Simulation summary

CrAl8(001) slab [No. 139], 3.9 Å thick by hybrid DFT (HSE06) (remark: doubtful: it includes the strain energy of another functional's geometry) → surface energy 1.16 J/m²
Ga3N2P [P3m1], (11-20) surface, 10.2 Å film by hybrid DFT (HSE06) (remark: doubtful: it includes the strain energy of another functional's geometry) → surface energy 0.54 J/m²
Mg2CuAl(11-20) slab [No. 194], 10.9 Å thick by EAM (force field) → surface energy 0.75 J/m²
Sr2NiO3Cl [P4/nmm], (100) surface, 5.7 Å film by HISS (remark: doubtful: it includes the strain energy of another functional's geometry) → surface energy 0.91 J/m²
Co2AgAl4 [R-3m], (11-20) surface, 5.6 Å film by DFT (PBEsol) → surface energy 1.65 J/m²
InGaBP3(010) slab [No. 8], 9.1 Å thick by DFT-LDA (remark: doubtful: it includes the strain energy of another functional's geometry) → surface energy 0.79 J/m²
BaSr2In3(101) slab [No. 123], 7.7 Å thick by hybrid DFT (HSE06) (remark: doubtful: it includes the strain energy of another functional's geometry) → surface energy 0.62 J/m²
RbMgSbBr6(11-20) slab [No. 149], 14.1 Å thick by HSEsol (remark: doubtful: it includes the strain energy of another functional's geometry) → surface energy 0.12 J/m²
FePt4(100) slab [No. 87], 12.2 Å thick by hybrid DFT (HSE06) (remark: doubtful: it includes the strain energy of another functional's geometry) → surface energy 2.18 J/m²
W5RuIr4 [P4/mmm], (101) surface, 10.9 Å film by r2SCAN+D3(BJ)-ATM+SOC (remark: doubtful: it includes the strain energy of another functional's geometry) → surface energy 3.74 J/m²
Ti2CoGa3(10-10) slab [No. 194], 4.3 Å thick by HISS (remark: doubtful: it includes the strain energy of another functional's geometry) → surface energy 1.57 J/m²
MgZrIrAl(110) slab [No. 216], 6.8 Å thick by DFT (r2SCAN) → surface energy 1.66 J/m²
ZrCd(110) slab [No. 129], 4.3 Å thick by DFT (r2SCAN) → surface energy 1.32 J/m²
LaZn5Ga2 [Immm], (010) surface, 14.1 Å film by DFT (PBEsol) → surface energy 1.11 J/m²
NbFeNi2(100) slab [No. 139], 3.6 Å thick by PET-OMat-S (machine-learned potential) → surface energy 2.34 J/m²
Ca6O5F [C2/m], (010) surface, 10.1 Å film by hybrid DFT (HSE06) (remark: doubtful: it includes the strain energy of another functional's geometry) → surface energy 1.02 J/m²